formula; case; method; remark; E(O_i) − E(most stable O state there) [eV]
O diffusion along the coincidence interface of Rh(111) with O-terminated α-quartz SiO2(0001); 13:4 heterointerface supercell, azimuthal angle 13.9°, misfit strain of -1.5% and -1.5% accommodated in SiO2; PBEsol; "the same calculation in r2SCAN missed its lab check; an idealized interface; some host atoms leave their sites in the lowest form"; 0.00